First-principles data

CdZn2O3 (space group Cc), (010) surface, 5.0 Å film / HSE06 hybrid DFT / surface energy 0.9 J/m2
TiMoN (space group I4_1md), (110)-oriented surface, 5.9 Å film / r2SCAN meta-GGA / surface energy 2.8 J/m2
ordered La2S0.5Se2.5 (space group Immm), (100)-oriented surface, 8.6 Å film / r2SCAN meta-GGA / surface energy 0.7 J/m2
SrSnS2 (space group P21/m), (100) surface, 4.2 Å film / HSE06 hybrid DFT / surface energy 0.4 J/m2
TiRuFeAl (space group F-43m), (110) surface, 4.2 Å film / BEEF-vdW (remark: doubtful: it includes the strain energy of another functional's geometry) / surface energy 2.3 J/m2
LiVSe2 (space group R3m), (11-20)-oriented surface, 13.4 Å film / PET-OMAD-S+D3(BJ) (machine-learned potential) / surface energy 1.6 J/m2
Ru2RhCoAl4 (space group R3m), (11-20) surface, 6.2 Å film / SevenNet-0 (machine-learned potential) / surface energy 2.2 J/m2
HfNiGe (space group Pnma), (010)-oriented surface, 7.7 Å film / PET-OMat-S (machine-learned potential) / surface energy 1.9 J/m2
Ti2Pt3Zn2 (space group R-3m), (10-11) surface, 11.2 Å film / r2SCAN meta-GGA / surface energy 1.9 J/m2
Ca4S3 (space group R-3m), (10-11)-oriented surface, 6.8 Å film / N12 (remark: doubtful: it includes the strain energy of another functional's geometry) / surface energy 0.9 J/m2
Sr5Ca2 (space group C2/m), (001) surface, 9.1 Å film / r2SCAN meta-GGA / surface energy 0.5 J/m2
CsErS2 (space group R-3m), (11-20)-oriented surface, 4.0 Å film / DFT (PBEsol) (remark: doubtful: the run may have ended in a false, metastable or unconverged electronic or spin state) / surface energy 0.4 J/m2
ScHfP2 (space group R-3m), (10-10)-oriented surface, 10.6 Å film / r2SCAN meta-GGA / surface energy 2.1 J/m2
Ir8Co (space group I4/mmm), (100)-oriented surface, 8.0 Å film / r2SCAN meta-GGA (remark: doubtful) / surface energy 3.0 J/m2
K2AgVCl6 (space group P-3m1), (10-10)-oriented surface, 17.8 Å film / r2SCAN meta-GGA (remark: doubtful: the reference from which the result counts may be unsound) / surface energy 0.0 J/m2
Pd6Ag5Bi (space group Cmmm), (010) surface, 18.7 Å film / r2SCAN+rVV10 / surface energy 1.6 J/m2
VCoAs (space group Pnma), (001)-oriented surface, 13.7 Å film / DFT (PBEsol) (remark: doubtful) / surface energy 2.3 J/m2
Ag5Al2 (space group I4/mmm), (110)-oriented surface, 4.3 Å film / r2SCAN meta-GGA / surface energy 1.0 J/m2
IrInO4 (space group P2/c), (001)-oriented surface, 7.9 Å film / HSE06 hybrid DFT (remark: doubtful: it includes the strain energy of another functional's geometry) / surface energy 1.2 J/m2
TiSiGe (space group P2/c), (001)-oriented surface, 6.3 Å film / DFT-LDA (remark: doubtful: it includes the strain energy of another functional's geometry) / surface energy 1.9 J/m2
Hf3In4 (space group P4/mbm), (100)-oriented surface, 15.2 Å film / DFT-LDA (remark: doubtful: it includes the strain energy of another functional's geometry) / surface energy 1.6 J/m2
Hf5MoRu4 (space group P4/mmm), (101)-oriented surface, 9.5 Å film / DFT (PBEsol) / surface energy 3.0 J/m2
NaO (sodium peroxide) (space group P6_3/mmc), (11-20)-oriented surface, 3.7 Å film / r2SCAN meta-GGA / surface energy 0.7 J/m2
Zr4TaN4 (space group I4/m), (001)-oriented surface, 6.9 Å film / r2SCAN meta-GGA / surface energy 1.7 J/m2